Mo₃Ge/SiGe(110) Schottky junction; r2SCAN with HSE06 band edges; Schottky barrier height for electrons: 0.61 eV; Schottky barrier height for holes: 0.43 eV
Zr₅Si₃/InAlP₂(001) Schottky junction; r2SCAN with HSE06 band edges (remark: this method failed a lab check: a barrier's change between two contacts on one III–V crystal; this method failed a lab check: a barrier's change between two nitrides or other such compounds on Si or Ge); Schottky barrier height for electrons: 1.17 eV; Schottky barrier height for holes: 1.07 eV
film of η′-Cu₆Sn₅(100) on tetragonal InGaP₂(100) [zincblende (110)]; r2SCAN+rVV10 with HSE06 band edges (remark: this method failed a lab check: a barrier's change between two metals on one substrate); Schottky barrier height for electrons: 0.97 eV; Schottky barrier height for holes: 0.81 eV
Hf/AlGaAs₂(001) Schottky junction; r2SCAN with HSE06 band edges (remark: this method failed a lab check: a barrier's change between two contacts on one III–V crystal; this method failed a lab check: a barrier's change between two nitrides or other such compounds on Si or Ge); Schottky barrier height for electrons: 0.65 eV; Schottky barrier height for holes: 1.09 eV
CuAu(101) on top of HfSiO₄(100); r2SCAN+rVV10 with HSE06 band edges; Schottky barrier height for electrons: 2.73 eV
P6422 TaSi2(0001) on P3121 AlAsO4(0001); r2SCAN+rVV10 with HSE06 band edges (remark: this method failed a lab check: a barrier's change between two metals on one substrate); Schottky barrier height for electrons: 0.53 eV; Schottky barrier height for holes: 5.70 eV
YTe/Si(111) Schottky junction; r2SCAN with HSE06 band edges (remark: this method failed its lab check); Schottky barrier height for electrons: 0.63 eV; Schottky barrier height for holes: 0.49 eV
monolayer MoSe2 on As(0001); r2SCAN+rVV10 with HSE06 band edges (remark: this method failed a lab check: a barrier's change between two contacts, against spectra); Schottky barrier height for electrons: 0.541 eV; Schottky barrier height for holes: 1.264 eV
P-62m TaN(10-11) on I-42d CuBSe2(101); r2SCAN+rVV10 with HSE06 band edges (remark: this method failed a lab check: a barrier's change between two metals on one substrate); Schottky barrier height for electrons: 1.68 eV; Schottky barrier height for holes: 0.66 eV
Ir(111) on top of Sn-terminated SrSnO₃(010); r2SCAN+rVV10 with HSE06 band edges; Schottky barrier height for electrons: 1.41 eV
film of tetragonal Ni₃P(110) on cuprite Cu₂O(110); r2SCAN+rVV10 with HSE06 band edges (remark: this method failed a lab check: a barrier's change between two metals on one substrate); Schottky barrier height for electrons: 1.05 eV; Schottky barrier height for holes: 0.90 eV
ZrSi/ZnSe(110) Schottky junction; r2SCAN with HSE06 band edges (remark: this method failed a lab check: a barrier's change between two contacts on one III–V crystal; this method failed a lab check: a barrier's change between two nitrides or other such compounds on Si or Ge); Schottky barrier height for electrons: 0.54 eV; Schottky barrier height for holes: 1.75 eV
Ta(110) on top of LaScO₃(100); r2SCAN+rVV10 with HSE06 band edges; Schottky barrier height for electrons: 1.46 eV
Al in place of Ge or Si at the interface of C49-TiSi2(010) on Si0.5Ge0.5(001), 1.62×10¹⁴ per cm²; DFT-HSE06 (remark: a nearly equal site gives another shift; an idealized interface; the same calculation in r2SCAN failed its lab check); electron Schottky barrier height: 0.82 eV; hole barrier height: 0.11 eV
film of cubic YIr₂(110) on orthorhombic GeSe(001); r2SCAN+rVV10 with HSE06 band edges (remark: this method failed a lab check: a barrier's change between two metals on one substrate); Schottky barrier height for electrons: 1.01 eV; Schottky barrier height for holes: 0.32 eV
Hf₂Ga/c-BN(110) Schottky junction; r2SCAN with HSE06 band edges (remark: this method failed its lab check); Schottky barrier height for electrons: 3.26 eV; Schottky barrier height for holes: 2.52 eV
Fm-3m Cu(100) on I4/m Ba2CaWO6(001); r2SCAN+rVV10 with HSE06 band edges (remark: this method failed a lab check: a barrier's change between two metals on one substrate); Schottky barrier height for electrons: 0.51 eV; Schottky barrier height for holes: 3.73 eV
IrSn2 on CdS(0001); r2SCAN with HSE06 band edges (remark: this method failed its lab check); Schottky barrier height for electrons: -0.13 eV; Schottky barrier height for holes: 2.29 eV
Mg₀.₅Si₀.₅O₁.₂₉N₀.₁₄/1L-WS₂; r2SCAN with hybrid band edges (remark: a learned potential made the glass; this method failed its lab check); electron barrier height: 1.965 eV; hole barrier height: 2.645 eV
Nb₃Au₂/GaN(101̄0) Schottky junction; r2SCAN with HSE06 band edges (remark: this method failed its lab check); Schottky barrier height for electrons: 0.48 eV; Schottky barrier height for holes: 2.67 eV
Fe(110) on ZnGa2O4(001) (spinel structure); r2SCAN+rVV10 with HSE06 band edges; Schottky barrier height for electrons: 0.86 eV
PdSn₄/6H-SiC(0001̄) Schottky junction; r2SCAN with HSE06 band edges (remark: this method failed its lab check); Schottky barrier height for electrons: 2.21 eV; Schottky barrier height for holes: 0.70 eV
IrSn/BAs(110) Schottky junction; r2SCAN with HSE06 band edges (remark: this method failed its lab check); Schottky barrier height for electrons: 1.53 eV; Schottky barrier height for holes: 0.23 eV
Ag(001) on HfO2(−111) (baddeleyite structure); r2SCAN+rVV10 with HSE06 band edges; Schottky barrier height for electrons: 1.64 eV